HSE06 on r2SCAN+rVV10 geometries gives Er-substituted polar orthorhombic Hf₀.₅Zr₀.₅O₂ with Er on 6.25% of cation sites and 1.56% of the O sites vacant to compensate it (film orientation (001), -2% biaxial strain, single quasi-random Hf₁₅Zr₁₅Er₂O₆₃ supercell, lowest unconstrained path located for switching 32 formula units) (remark: 4f levels left out) a computed VBM–CBM gap (at the transition state) of 5.12 eV.

RPBE + harmonic transition-state theory on rescaled r2SCAN geometries and vibrations predicts that iodine diffusing interstitially in Ni₂Al₃ [P-3m1, #164] (I on the Al site with that atom kicked out in the ground state, along the fastest diffusion direction, [001], HI and H₂ at 1 bar each, assuming a dilute solution and no compound formation) (remark: not checked against measurements; the lowest interstitial has a host atom off its site, which may take a high barrier to reach; in the undisturbed crystal it would dissolve less, bind to vacancies much more strongly and perhaps move faster; one saddle of the network is mostly a move of host atoms, with an assumed prefactor; reaching this path from the most stable site may cost more) has a log10 P (permeability in atoms/m/s, T = 100 °C) of -58.8, a log10 P (permeability in atoms/m/s, T = 400 °C) of -25.0 and a log10 P (permeability in atoms/m/s, T = 800 °C) of -9.3.

r2SCAN+rVV10 predicts that ferroelectric HfO₂ (space group Pca2_1) with lanthanum on 12.5% of the cation sites filling contiguous a-normal cation layers in succession and compensated by vacancies on 3.12% of the oxygen sites (zero external stress, Hf₂₈La₄O₆₂ periodic cell, one domain, index 1 for the long axis and 3 for the polar axis, pointing along P relative to fluorite) has a clamped-ion piezoelectric coefficient e33 of 0.47 C/m², a relaxed-ion minus clamped-ion piezoelectric constant e33 of -1.15 C/m² and a clamped-ion elastic stiffness C33 of 426 GPa.

PBEsol gives a (110) SrTiO₃/SrHfO₃ perovskite SL (period of 1 + 3 cation layers, stress-free P21 structure, a ≤ b in pseudocubic notation) (remark: not checked against measurements; the cell is polar, so this may be a frozen ferroelectric's response; omits the quantum motion that keeps real SrTiO3 non-polar) an ionic polarisation using formal charges of 7.4 μC/cm2.

r2SCAN+rVV10 gives the etch step (*Ge)(*GeF)(*Si)SiF + H(g) → (*Ge)(*GeF)SiHF + *Si• (H• breaking the Si-Si back bond) on Si₀.₅Ge₀.₅(100)-2×1 with one F saturating the dangling bond of each dimer atom (at a site with one Si that starts bonded to F at 1.59, Si at 2.35, Ge at 2.39 and Ge at 2.47 Å, whose 2.35 Å bond breaks, 1.22 nm² cell) (remark: one random arrangement of the alloy) a dipole change Δμ per cell along the outward surface normal (adsorbed-product state minus starting surface) of 0.11 e Å.

HSE06 predicts that the silicon–nitrogen complex (Si_Y–N_O) in cubic yttria [Ia-3, #206] (charge +3, spin 1/2, on the Y site with 6 O at a mean 2.28 Å, about C1 symmetry, nucleus: Y with 6 O at 2.17 to 2.66 Å, 3.48 Å from the atom with the most spin) has an atomic spin population (Voronoi partitioning) of 0.004 electrons, a net s-electron spin within the atom's projector augmented-wave sphere of 0.001 electrons, a spin-up minus spin-down p occupation in the atom's PAW sphere of 0.004 electrons, a d contribution to the site's PAW-sphere spin magnetisation of 0.002 electrons and a f-electron spin density integrated over the atomic PAW sphere of 0.001 electrons.

r2SCAN+rVV10 predicts that the band of the Al-O stretch of OH bonded to two Al (mixed with the bend of OH bonded to two Al; 3 modes per cell) at the reacting site after the step O-H* + O-MoF5* → (O)2MoF4* + HF (earlier: MoF6 binds at O-H and loses F as HF) on hydroxylated α-Al₂O₃(0001) with a bridging OH density of 15.3 nm⁻² (1.4 nm² per periodic cell) (remark: the product may have lower forms; less sure, as it couples to atoms that were held) has a relative weight of the specified vibration in the band of 43 %.

B2GP-PLYP-D3(BJ)//ωB97X-D3(BJ) predicts that the gas-phase dissociative ionization e⁻ + W(NtBu)2(NMe2) → W(NtBu)2 + NMe2⁺ (rearranged) + 2 e⁻ (remark: not checked against measurements) has a 0 K thermochemical limit for the reaction of 9.74 eV.